Computed values

We ran a collision-limit estimate on ωB97M-V//PBE0-D3(BJ) with Lindemann falloff on the gas-phase reaction Al(CH3CH(CH3)O)I2 → AlI2 + CH3CH(CH3)O (remark: not checked against measurements) and found that its log10 of an upper bound on the rate constant in s⁻¹ (300 °C, in 100 Pa of N2) is -22.7.
When the gas-phase reaction Mn(CF3)(CO)5 → Mn(CO)5 + CF3 is calculated with r2SCAN-D4//PBE0-D3(BJ), the bond dissociation enthalpy at 298 K is 214.9 kJ/mol.